Simulation summary

Formula & Space group & Theory & Volume per atom [Å3/atom] \\
\hline
Al$_{3}$GaAs$_{4}$ & #215 & DFT-PBE & 24 \\
LiSbS$_{2}$ & #11 & DFT-r2SCAN & 22 \\